Simulation summary

[optB86b-vdW] SnSe₃ (space group P2₁/m): crystal density = 5.36 g/cm^3, ΔE vs. competing phases = 85 meV/atom, DOS at the Fermi level = 0.09 per eV per atom
[r2SCAN+U] V7O13 (space group P-1): crystal density = 4.66 g/cm^3, ΔE vs. competing phases = 4 meV/atom, DOS at the Fermi level = 0.08 per eV per atom
[r²SCAN] Mg₃BiSb (space group P3m1): crystal density = 4.96 g/cm^3, ΔE vs. competing phases = 16 meV/atom, cohesive energy = 2.40 eV atom⁻¹
[revTPSS] PdAl₂ (space group Fm3̄m): crystal density = 5.21 g/cm^3, DOS at the Fermi level = 0.38 per eV per atom
[r²SCAN] Zr₃CuO (space group Cmcm): crystal density = 7.14 g/cm^3, ΔE vs. competing phases = 8 meV/atom, cohesive energy = 6.04 eV atom⁻¹, DOS at the Fermi level = 0.74 per eV per atom
[r²SCAN] Ba₄GaSbO₈ (space group Cmmm): crystal density = 6.52 g/cm^3, ΔE vs. competing phases = -26 meV/atom, cohesive energy = 5.16 eV atom⁻¹
[r²SCAN] wurtzite LiBr: crystal density = 2.88 g/cm^3, ΔE vs. competing phases = -922 meV/atom, cohesive energy = 3.20 eV atom⁻¹; vs measured: LiBr (Fm-3m): density 3.48 g/cm³, cohesive energy 614 kJ/mol, or 3.18 eV per atom (heats of formation)
[r2SCAN+rVV10] TlLaSe₂ (space group R3̄m): crystal density = 6.57 g/cm^3, ΔE vs. competing phases = -4 meV/atom, cohesive energy = 4.64 eV atom⁻¹
[r²SCAN] SrY₂F₈ (space group C2/m): crystal density = 4.93 g/cm^3, ΔE vs. competing phases = 33 meV/atom, cohesive energy = 5.95 eV atom⁻¹
[r²SCAN] Li3AgF6 (space group R3): crystal density = 3.87 g/cm^3, ΔE vs. competing phases = 40 meV/atom, cohesive energy = 3.65 eV atom⁻¹
[r²SCAN] painite (CaAl₉ZrO₁₅(BO₃)): crystal density = 4.01 g/cm^3, ΔE vs. competing phases = -11 meV/atom, cohesive energy = 6.57 eV atom⁻¹; vs measured: density 4.01 g/cm³ (painite)
[r2SCAN+U] 4H-SrMnO₃ (space group P6₃/mmc): crystal density = 5.42 g/cm^3, ΔE vs. competing phases = -30 meV/atom
[r2SCAN+rVV10] Cu₂MgSnTe₄ (space group I4̄): crystal density = 5.50 g/cm^3, ΔE vs. competing phases = 30 meV/atom, cohesive energy = 3.30 eV atom⁻¹
[r²SCAN] Mn₂₄Co₅ (space group C2): crystal density = 6.91 g/cm^3, ΔE vs. competing phases = 201 meV/atom, cohesive energy = 3.40 eV atom⁻¹, DOS at the Fermi level = 0.57 per eV per atom
[r²SCAN] Sc5PS4 (space group Immm): crystal density = 3.56 g/cm^3, ΔE vs. competing phases = 9 meV/atom, cohesive energy = 5.59 eV atom⁻¹, DOS at the Fermi level = 0.47 per eV per atom
[r2SCAN+U+rVV10] CrO(PO₄) (space group Pnma): crystal density = 3.35 g/cm^3, ΔE vs. competing phases = 48 meV/atom
[r²SCAN] anduoite (RuAs₂): crystal density = 8.24 g/cm^3, ΔE vs. competing phases = -139 meV/atom, cohesive energy = 4.46 eV atom⁻¹; vs measured: density 8.364 g/cm³ (loellingite, 298 K)
[r²SCAN] Ti₅Ga₃ (space group P6₃/mcm): crystal density = 5.66 g/cm^3, ΔE vs. competing phases = 26 meV/atom, cohesive energy = 4.47 eV atom⁻¹, DOS at the Fermi level = 0.47 per eV per atom
[r²SCAN] TaFeSi₂ (space group Immm): crystal density = 9.41 g/cm^3, ΔE vs. competing phases = 25 meV/atom, cohesive energy = 5.92 eV atom⁻¹, DOS at the Fermi level = 0.36 per eV per atom
[r²SCAN] Fe₆Ga₂B (space group Fm3̄m): crystal density = 7.62 g/cm^3, ΔE vs. competing phases = 145 meV/atom, cohesive energy = 4.45 eV atom⁻¹, DOS at the Fermi level = 0.81 per eV per atom
[r2SCAN+rVV10] CaY₂Te₄ (space group P2/m): crystal density = 5.06 g/cm^3, ΔE vs. competing phases = 13 meV/atom, cohesive energy = 4.73 eV atom⁻¹
[r²SCAN] Ho₃Fe₂Ge₄ (space group C2/m): crystal density = 8.72 g/cm^3, ΔE vs. competing phases = 35 meV/atom, DOS at the Fermi level = 0.44 per eV per atom
[r²SCAN] Ni₇AlAs₂ (space group I4/mmm): crystal density = 7.95 g/cm^3, ΔE vs. competing phases = 24 meV/atom, cohesive energy = 4.50 eV atom⁻¹, DOS at the Fermi level = 0.34 per eV per atom
[r²SCAN] HfFeAl (space group Cmcm): crystal density = 9.21 g/cm^3, ΔE vs. competing phases = 17 meV/atom, cohesive energy = 5.26 eV atom⁻¹, DOS at the Fermi level = 0.55 per eV per atom